Simulation summary

DFT-r2SCAN gives cubic BaPbGe2O6 (Fm-3m, No. 225) an atomic volume of 11.7 Å3/atom. DFT (LDA) gives triclinic C24H15BiF6O8S8 (P-1, No. 2) an atomic volume of 10.6 Å3/atom.